When a (001) film of Ni<sub>4</sub>ZnO<sub>5</sub> (around 7 Å thick, {110} surface in the parent cubic setting, substitutional Mn on the outermost Ni sites) is calculated with HSE06, the largest on-site spin moment is 4.244 Bohr magnetons. We ran MACE-MPA-0 (machine-learned potential) on Ba4SrCaO6 (C2/m) (remark: doubtful: the cell and its end members may not have kept one structure) and found that its ΔE<sub>mix</sub> vs. Immm Ba<sub>2</sub>SrO<sub>3</sub> and Immm Ba<sub>2</sub>CaO<sub>3</sub> is 2.036 meV/atom. We ran MS2 on Zr4Co7Ge6 (Im-3m) and found that its density of states N(E) averaged over approximately E<sub>F</sub> ± 0.4 eV is 0.578 states/eV per atom. We ran LDA on TiPdIn (#189) and found that its calculated electronic band gap is 0.0 eV.